First-principles data

* Nb2Co3Ag (Ama2): HSE calculated energy gap 0.00 eV
* La3Co2Ni4 (C2/m): r²SCAN a-axis length 10.77 Å, unit cell dimension b 3.972 Å, unit-cell edge length c 8.029 Å, D_calc 7.524 g/cm^3, mean NN distance 2.540 Å, conventional unit cell angle β 98.66 °